First-principles data

Task: estimate the HISS result for Cl on O's site in amorphous Ga-Zn oxide (Ga:Zn = 5:1) (mean over sites) (remark: a learned potential made the glass; not checked against measurements; the sites that gave a value needn't be typical).
Answer: reaction energy Er for occupying the vacant O site from ½Cl2 (charge state going from +2 to +1, electron chemical potential at the CBM, negative if downhill) -2.21 eV

Task: estimate the hybrid DFT (HSE06) result for the Cl-for-O substitution in amorphous In-Ga oxide with 1 In to every 5 Ga (at an O site originally bonded to Ga at 1.85 Å, Ga at 1.90 Å, Ga at 1.91 Å) (remark: a learned potential made the glass; not checked against measurements; one site in one model; includes a lasting rearrangement of the glass).
Answer: reaction energy Er for occupying the vacant O site from ½Cl2 (charge state going from 0 to +1, electron chemical potential at the CBM, negative if downhill) -0.87 eV and reaction energy Er for occupying the vacant O site from ½Cl2 (charge state going from +2 to +1, electron chemical potential at the CBM, negative if downhill) -1.41 eV

Task: estimate the HISS result for F on O's site in amorphous Ga-Zn oxide (Ga:Zn = 1:1) (at an O site originally bonded to Ga at 1.85 Å, Ga at 1.89 Å, Zn at 2.12 Å, Zn at 2.25 Å) (remark: a learned potential made the glass; not checked against measurements; one site in one model).
Answer: reaction energy Er for occupying the vacant O site from ½F2 (charge state going from 0 to +1, electron chemical potential at the CBM, negative if downhill) -3.98 eV and reaction energy Er for occupying the vacant O site from ½F2 (charge state going from +2 to +1, electron chemical potential at the CBM, negative if downhill) -5.74 eV